DFT results

α-quartz SiO2(0001) with 9.7 geminal silanols per nm², C atom (bonded to 2 H, C and Al; one of 3 alike) of intact adsorbed AlEt3, coverage 0.70 per nm² / r²SCAN+rVV10 / bond distance R(C–H) 1.10 Å / C-C bond distance 1.54 Å / bond distance R(C–Al) 1.99 Å / z coordinate relative to the highest non-hydrogen atom of the slab without adsorbate 2.0 Å